{"compound": "Bi2Te3", "space_group": "R-3m", "system": "sheet, 1 layer", "method": "HSE03", "conduction band minimum below the vacuum level [eV]": 4.28, "lab value": "Bi2Te3 (R-3m): electron affinity 5.2 eV"}